DFT results

Task: estimate the HSE12s result for ordered Rh2Ga0.5Al0.5Sn (Pmmm).
Answer: bulk modulus 193 GPa

Q: What does PBEsol give for NiFe3Hf8 (P422)?
A: The bulk modulus is 143 GPa.

Q: What does WC give for ScPtP (F-43m)?
A: The bulk modulus is 139 GPa.

Task: estimate the HSE06 result for Sn3Ag2 (P-3m1).
Answer: bulk modulus 59 GPa

Task: estimate the PBEsol result for Al2CuPt2Zr3Mg (Amm2).
Answer: bulk modulus 142 GPa

Task: estimate the PBEsol result for ordered Zn0.25Cd0.75S0.25Se0.5Te0.25 (Cm).
Answer: bulk modulus 53 GPa

Q: What does MACE-MPA-0 (machine-learned potential) give for Al5Rh4Ir (P4/m)?
A: The bulk modulus is 213 GPa.

Task: estimate the PBEsol result for GaZn2Ir4Mg (P4/mmm).
Answer: bulk modulus 216 GPa

Task: estimate the PBEsol result for Al3Cu2Rh (Cmmm).
Answer: bulk modulus 158 GPa

Q: What does r²SCAN give for hexagonal GaP?
A: The bulk modulus is 88 GPa.
In the lab, GaP (zincblende, F-43m) shows a bulk modulus of 88.2 GPa (ultrasonic).

Q: What does r²SCAN give for GaIn5 (C2/m)?
A: The bulk modulus is 44 GPa.

Task: estimate the PBEsol result for Ga3PAsSb (Imm2).
Answer: bulk modulus 66 GPa

Q: What does PBEsol give for NbTaAl10 (P312)?
A: The bulk modulus is 113 GPa.

Task: estimate the MACE-MPA-0 (machine-learned potential) result for RbGaGeCl6 (P312).
Answer: bulk modulus 14 GPa

Q: What does Stillinger-Weber (force field) give for Cd2Zn3Se3Te2 (R3m)?
A: The bulk modulus is 60 GPa.

Q: What does r²SCAN give for ordered HfSn0.5Ge0.5O4 (Cmmm)?
A: The bulk modulus is 230 GPa.

Q: What does PET-OMAD-S (machine-learned potential) give for W4VZr (F-43m)?
A: The bulk modulus is 224 GPa.

Task: estimate the HSE06 result for Mg2PtCu (P4/mmm).
Answer: bulk modulus 98 GPa

Q: What does PBEsol give for IrPdSi (F-43m)?
A: The bulk modulus is 233 GPa.

Q: What does PBEsol give for ZnCuBa2 (R3m)?
A: The bulk modulus is 15 GPa.

Q: What does PBEsol give for Ti2CSi (Pmc21)?
A: The bulk modulus is 203 GPa.

Q: What does MACE-MPA-0 (machine-learned potential) give for Ca3SiO5 (P-43m)?
A: The bulk modulus is 100 GPa.

Q: What does rVV10 give for Sn3GeSe4 (Cm)?
A: The bulk modulus is 17 GPa.

Task: estimate the HSE06 result for YPdAs (P63mc).
Answer: bulk modulus 108 GPa